Calculated properties

* gas-phase dissociation AlCl3(NHMe2) → AlCl3 + HNMe2: r2SCAN-D4//ωB97X-D3(BJ) (remark: not checked against measurements) bond strength (BDE, 0 K) 1.85 eV
* the gas-phase dissociation V(SH) → V + SH: B2GP-PLYP-D3(BJ)//ωB97X-D3(BJ) (remark: not checked against measurements; a ground state's spin is unsure) bond strength (BDE, 0 K) 2.98 eV
* the gas-phase dissociation Hf(NMe2)(OEt) → Hf(NMe2) + OEt: r2SCAN-D4//ωB97X-D3(BJ) (remark: not checked against measurements; a structure keeps a stray imaginary mode) bond strength (BDE, 0 K) 4.85 eV
* Cl atom loss from gaseous InCl(NH2) to form In(NH2): B2GP-PLYP-D3(BJ)//ωB97X-D3(BJ) (remark: not checked against measurements) bond strength (BDE, 0 K) 2.18 eV
* the gas-phase dissociation Se(NCO)2 → Se(NCO) + NCO: B2GP-PLYP-D3(BJ)//ωB97X-D3(BJ) (remark: not checked against measurements) bond strength (BDE, 0 K) 2.55 eV
* gas-phase dissociation WO2(OMe) → WO(OMe) + O: ωB97M-V//ωB97X-D3(BJ) (remark: not checked against measurements) bond strength (BDE, 0 K) 7.14 eV
* the gas-phase dissociation GeOI → GeO + I: B2GP-PLYP-D3(BJ)//ωB97X-D3(BJ) (remark: not checked against measurements) bond strength (BDE, 0 K) 0.19 eV
* gas-phase dissociation Mo(MeCp)(CO)2 → Mo(CO)2 + MeCp: B2GP-PLYP-D3(BJ)//ωB97X-D3(BJ) (remark: not checked against measurements; a ground state's spin is unsure) bond strength (BDE, 0 K) 4.61 eV
* the gas-phase dissociation GaOBr → GaBr + O: B2GP-PLYP-D3(BJ)//ωB97X-D3(BJ) (remark: not checked against measurements) bond strength (BDE, 0 K) 3.20 eV
* the gas-phase dissociation Hdmamp → CH3C(CH2)(CH3)OH + NMe2, parent molecule: 1-dimethylamino-2-methyl-2-propanol: ωB97M-V//ωB97X-D3(BJ) (remark: not checked against measurements) bond strength (BDE, 0 K) 3.37 eV
* H atom loss from gaseous AlH2I to form AlHI: B2GP-PLYP-D3(BJ)//ωB97X-D3(BJ) (remark: not checked against measurements) bond strength (BDE, 0 K) 3.39 eV
* gas-phase dissociation SiH2F(NsBu2) → SiH2F + NsBu2: r2SCAN-D4//ωB97X-D3(BJ) (remark: not checked against measurements) bond strength (BDE, 0 K) 3.79 eV
* gas-phase dissociation SnHMe3 → SnMe3 + H: ωB97M-V//ωB97X-D3(BJ) (remark: not checked against measurements) bond strength (BDE, 0 K) 3.25 eV
* F atom loss from gaseous TeOF4 to form TeOF3: r2SCAN-D4//ωB97X-D3(BJ) (remark: not checked against measurements) bond strength (BDE, 0 K) 3.14 eV
* gas-phase dissociation SiMe2Cl → SiMe2 + Cl: r2SCAN-D4//ωB97X-D3(BJ) (remark: not checked against measurements) bond strength (BDE, 0 K) 4.11 eV
* F atom loss from gaseous ZrOF2 to form ZrOF: ωB97M-V//ωB97X-D3(BJ) (remark: not checked against measurements) bond strength (BDE, 0 K) 6.57 eV
* the gas-phase dissociation AsH2Me → AsH2 + CH3: r2SCAN-D4//ωB97X-D3(BJ) (remark: not checked against measurements) bond strength (BDE, 0 K) 2.44 eV
* the gas-phase dissociation C2F2 → C2F + F, parent molecule: difluoroacetylene: r2SCAN-D4//ωB97X-D3(BJ) (remark: not checked against measurements) bond strength (BDE, 0 K) 5.21 eV
* the gas-phase dissociation C6H5F → Ph + F, parent molecule: fluorobenzene: ωB97M-V//ωB97X-D3(BJ) (remark: not checked against measurements) bond strength (BDE, 0 K) 5.52 eV
* Cl atom loss from gaseous HfCl(NH2) to form Hf(NH2): PBE0-D3(BJ)//ωB97X-D3(BJ) (remark: not checked against measurements; the spin-orbit correction may lower a closed shell slightly too much) bond strength (BDE, 0 K) 5.20 eV
* H atom loss from gaseous SiH(NSi2H6) to form Si(NSi2H6): ωB97M-V//ωB97X-D3(BJ) (remark: not checked against measurements) bond strength (BDE, 0 K) 3.25 eV
* Cl atom loss from gaseous GeCl3(OH) to form GeCl2(OH): ωB97M-V//ωB97X-D3(BJ) (remark: not checked against measurements) bond strength (BDE, 0 K) 3.86 eV
* Br atom loss from gaseous GeF3Br to form GeF3: PBE0-D3(BJ)//ωB97X-D3(BJ) (remark: not checked against measurements) bond strength (BDE, 0 K) 3.36 eV
* gas-phase dissociation Nb(NtBu)Cl → NbCl + NtBu: PBE0-D3(BJ)//ωB97X-D3(BJ) (remark: not checked against measurements) bond strength (BDE, 0 K) 5.27 eV
* F atom loss from gaseous InF2 to form InF: r2SCAN-D4//ωB97X-D3(BJ) (remark: not checked against measurements) bond strength (BDE, 0 K) 2.76 eV
* the gas-phase dissociation SnHBr3 → SnBr3 + H: CCSD(T)//ωB97X-D3(BJ) (remark: not checked against measurements) bond strength (BDE, 0 K) 2.86 eV
* gas-phase dissociation WCl5(SMe2) → WCl4(SMe2) + Cl: ωB97M-V//ωB97X-D3(BJ) (remark: not checked against measurements) bond strength (BDE, 0 K) 2.49 eV
* the gas-phase dissociation LaH2(OH) → LaH2 + OH: ωB97M-V//ωB97X-D3(BJ) (remark: not checked against measurements) bond strength (BDE, 0 K) 5.52 eV
* reaction PH2(OH)(g) → PH2(g) + OH(g): ωB97M-V//ωB97X-D3(BJ) (remark: not checked against measurements) bond strength (BDE, 0 K) 3.81 eV
* gas-phase dissociation SiHMe(OEt) → SiHMe + OEt: PBE0-D3(BJ)//ωB97X-D3(BJ) (remark: not checked against measurements; a structure keeps a stray imaginary mode) bond strength (BDE, 0 K) 3.74 eV
* the gas-phase dissociation TeOCl → TeO + Cl: ωB97M-V//ωB97X-D3(BJ) (remark: not checked against measurements) bond strength (BDE, 0 K) 2.55 eV
* Cl atom loss from gaseous AsH2Cl to form AsH2: r2SCAN-D4//ωB97X-D3(BJ) (remark: not checked against measurements) bond strength (BDE, 0 K) 3.11 eV